Calculated properties

formula	space group	measured	theory	result
monoclinic Ca$_{8}$Rh$_{2}$Cu	Cm	-	DFT-r2SCAN	average volume per atom 30.0 Å³ per atom
8H-SiC	-	band gap = 2.86 eV (8H, indirect, exciton gap)	GW (G0W0@r²SCAN)	calculated energy band gap 3.01 eV
tetragonal Cs$_{2}$WI$_{2}$Cl$_{4}$	I4/mmm	-	r²SCAN+U+rVV10	electron effective mass 4.70 m_0
cubic ZrNiRuIn	F$\bar{4}$3m	-	DFT-r2SCAN	450 nm reflectance 46 %; 550 nm reflectance 51 %; 633 nm reflectance 47 %; 650 nm reflectance 47 %